BuNH2 adsorbed on amorphous SiO2 with 2.1 OSiMe3 and 2.1 OH per nm², coverage 0.69 per nm², intact
functional: r2SCAN+rVV10
remark: distant slab atoms move, so it may depend on the cell's size; one small patch, and a learned potential made the glass; the surface is metastable, as it has a lower form
deformation energy of the surface: 0.32 eV
deformation energy of the adsorbate: 0.02 eV
interaction energy of the deformed adsorbate and surface: -1.34 eV
nonlocal dispersion term of the adsorption energy: -0.38 eV